Simulation summary

formula & system & functional & shortest P–Ge distance between the molecule and the surface (P in the molecule, Ge in the surface) [Å] \\
\hline
clean germanium (100) surface with p(2×2) ordering of buckled dimers & PH3 adsorbed, 1.28 nm² cell & r²SCAN+rVV10 & 2.39 \\